Calculated properties

Pt4AgCu5 in P4/mmm, (101) surface, 5.4 Å film by DFT-r2SCAN -> near-Fermi-level density of states (DOS, window half-width ≈ 0.2 eV) 0.773 states/eV per atom
Sc3Pd2 in R-3 by OFR2 -> near-Fermi-level density of states (DOS, window half-width ≈ 0.4 eV) 1.063 states/eV per atom
CdHgC4N4Se4 in P1, S substituting for Se, 1 in 8 by DSH -> theoretical max. energy gap near EF 4.536 eV, theoretical highest occupied to lowest unoccupied eigenvalue gap 4.536 eV
orthorhombic Sn₂HfSiO₈ in Immm, #71, neutral vacant oxygen site (Vac_O) (next to 1 Si), 24-atom cell, μi = μi(pure element) by DFT-HSE06 -> ΔEf 4.0 eV
VSnS2Se2 in P-3m1, Bi substituting for Sn, 1 in 4 by r²SCAN+D3(BJ) -> lattice parameter a 3.583 Å, unit-cell edge length c 11.99 Å, mean dopant–neighbour distance over the 6 closest atoms 2.669 Å, volumetric strain based on volume per atom 1.650 %
orthorhombic Cu₂Pd₁₀ReTi₃ in Pmmm, #47 by SevenNet-l3i5 (machine-learned potential) -> G_Hill 51.66 GPa, E_VRH 140.8 GPa, highest Γ-point phonon frequency of the simulation cell 239.7 cm^-1, ΔH_mix relative to Ti₂Pd₅Cu (I4/mmm) and Re₂Pd₅Cu (I4/mmm) -9.952 meV atom⁻¹, Voigt-Reuss-Hill Poisson ratio ν_VRH 0.363, polycrystalline longitudinal sound velocity 4.759 km/s
trigonal PtRhSr₆ in P3̄1c, #163, aluminum-for-platinum substitution (Al_Pt), 1 out of 4 by SevenNet-0 (machine-learned potential) -> substitution energy E_sub 2.4 eV
WPt4 in C2/m, Ni substituting for Pt, 1 in 24 by DFT-PBEsol -> substitution energy E_sub 0.1 eV
orthorhombic InIr₄Sr₂Sb₃ in C222, #21, germanium-for-antimony substitution (Ge_Sb) (4-fold site), 1 out of 9 by DFT-r2SCAN -> substitution energy E_sub 0.3 eV
tetragonal Cu₃AuBa₂As₄ in P4̄m2, #115, neutral vacant arsenic site (Vac_As) (site 2 of 3), 40-atom cell, μi = μi(pure element) by DFT-r2SCAN -> ΔEf 0.8 eV
Zr2N2Se in P63/mmc, Ge substituting for N, 1 in 16 by DFT (LDA) (remark: doubtful) -> net spin magnetic moment per cell 0.010 μB, maximum local spin moment 0.002 μB
ZnV2O6 in Amm2, neutral Zn interstitial, 36-atom cell by EV93 -> maximum local spin moment 0.748 μB
Pt2CuIn in I4/mmm, (100) surface, 6.0 Å film by DFT-HSE06 -> theoretical bandgap 0.0 eV
monoclinic Zn₃Mg₅O₈ in Pm, #6 by DFT-PBEsol -> E_form -2.2 eV per atom
tetragonal Ca₅Ge₃ in I4/mcm, #140, aluminum-for-germanium substitution (Al_Ge) (9-fold site), 1 out of 12 by DFT-PBEsol -> substitution energy E_sub 1.5 eV
SnPd₂Ti, (110)-oriented slab, approx. thickness 9 Å, Ni instead of the outermost Pd by DFT-PBEsol -> work function Φ 4.4 eV